Calculated properties

compound & symmetry & case & theory & result \\
\hline
Fe2Ir3Zn & P4/mmm & - & DFT (r2SCAN) & calculated band gap 0.00 eV \\
Y5Ir2 & C2/c & 193Ir Mössbauer spectrum & DFT (r2SCAN) & Ir isomer shift relative to Ir metal 2.66 mm/s \\
SrCa2F6 & I4/mmm & - & DFT (r2SCAN) & me* 0.61 m_0 \\
K4Mn3F12 & I41/amd & - & r2SCAN+U shifted to the HSE06 gap & zero-frequency electronic refractive index 1.52; clamped-ion dielectric permittivity ε(∞) 2.31; real part of the complex refractive index at 589 nm 1.56; birefringence Δn at long wavelengths 0.116; birefringence (λ = 589 nm) 0.190; constringence 12 \\